DFT results

compound  symmetry  case  functional  remark  result  measured
PbSe  -  (110) film, thickness ≈ 13 Å, Sn substituted for the outermost Pb  rev-vdW-DF2  -  VBM depth below vacuum 5.13 eV  -
CdZnTe2  I-42d  (110) surface, 8.9 Å film  PET-OMat-S (machine-learned potential)  -  surface energy σ 0.21 J/m^2  -
IrRh2Al3  Cmmm  neutral Rh-on-Al antisite (next to 2 Ir and 6 Rh), 24-atom cell, from the pure elements  r2SCAN  doubtful: it includes the strain energy of another functional's geometry  formation energy 3.16 eV  -
tetragonal perovskite PbTiO3  -  neutral O-site vacancy (next to 1 Ti), 30-atom simulation cell, with respect to the elemental phases  MACE-MPA-0+D3(BJ) (machine-learned potential)  -  formation energy 5.18 eV  -
CrNbC2  P-6m2  (11-20) surface, 8.7 Å film  PBEsol  doubtful  average DOS within approximately ±0.2 eV of the Fermi level 0.752 states/eV per atom  -
rhombohedral AgAl  R-3m  (11-20)-oriented surface, 4.4 Å thick layer  PBE  doubtful: it includes the strain energy of another functional's geometry  surface energy σ 0.92 J/m^2  -
Gd2O3  -  (0001) film, thickness ≈ 12 Å, Se substituted for the outermost O  PBEsol  -  net magnetization 2.80 μB per atom  -
tetragonal TiTaCo6  P4/mmm  Zr replacing Ta, sublattice concentration 1/4  LDA  -  substitution energy E_sub 0.46 eV  -
cubic PbBi  Fm-3m  (001)-oriented surface, 6.4 Å thick layer  RPBE  doubtful: it includes the strain energy of another functional's geometry  surface energy σ -0.01 J/m^2  -
AlCu  -  (001) film, film thickness ~13 Å, plane indexed on the ordered lattice  LDA  -  work function Φ 4.69 eV  -
Cu  -  (110)-oriented surface, 7.5 Å thick layer  PET-OMAD-S (machine-learned potential)  -  surface energy σ 1.96 J/m^2  Cu (Fm-3m): mean surface energy = 1.75 J/m² (in ultra high vacuum or helium)
molybdenite (MoS2)  P63/mmc  Fe replacing Mo, biaxial ε_∥ = +0.75% on (0001), doping level 1/8  r²SCAN+rVV10  -  substitution energy E_sub 3.25 eV  -
β-Ga2O3  -  (001)-oriented surface, 22.3 Å thick layer  LDA  -  surface energy σ 1.47 J/m^2  -
monoclinic La3Ag3AuSn4  Cm  -  PBEsol  -  Ag–neighbour distance averaged over the 5 closest atoms 2.840 Å; Au–neighbour distance averaged over the 5 closest atoms 2.822 Å  -
Si6CN7  P1  close pair  PBEsol  -  maximum local spin moment 0.413 μ_B; pair interaction energy (negative = attractive) -0.308 eV  -
GaAlNAs  P3m1  Fe substituting for Ga (4-fold site), 1 in 8  PBEsol  -  substitution energy E_sub 0.28 eV  -
LiCu2P2  I4/mmm  (100) surface, 7.8 Å film  PBE  -  work function Φ 4.22 eV  -
zinc blende CdSe  -  -  HSE06@PBE  -  computed energy band gap 1.40 eV  band gap = 1.7 eV (sphalerite, 300 K, direct)
GaTe  -  sheet  r²SCAN+D3(BJ)  -  VBM depth below vacuum 5.20 eV  -
rhombohedral LaYScAlO6  R3  -  PBE  -  lattice parameter a 5.563 Å; c-axis lattice parameter 13.48 Å  -
tetragonal AgO4I  I-42m  (110)-oriented surface, 14.7 Å thick layer  HSE06@PBE  -  electron affinity 6.01 eV  -
monoclinic InGa4P3As2  Cm  (010)-oriented surface, 7.9 Å thick layer  LDA  -  VBM depth below vacuum 5.34 eV  -
orthorhombic ZrSi2  Fddd  (001)-oriented surface, 4.5 Å thick layer  PBEsol  -  average nearest-neighbor distance ⟨d_NN⟩ 2.506 Å; slab thickness between the outermost nuclei 2.175 Å; minimum distance between any two atoms 2.422 Å  -
rhombohedral GaP  R-3m  (11-20)-oriented surface, 7.8 Å thick layer  PBE  -  surface energy σ 0.77 J/m^2  GaP (F-43m): surface energy = 0.94 J/m² ((110) face, fracture energy, fracture experiments)